DFT results

1. perovskite-type SrZrO3 in which tin replaces 4 of the zirconium atoms in 8 formula units, SG P-1, 1 SQS cell, unstressed: DD-PBE0 on r²SCAN+rVV10 geometries (remark: not checked against measurements) calculated band gap 5.5 eV
2. anatase-based superlattice with TiO2 and SiO2 layers parallel to the (001) plane, C2/c phase, 2/1 cation-layer periodicity, no external stress: DD-PBE0 on r²SCAN+rVV10 geometries (remark: not checked against measurements) calculated band gap 3.8 eV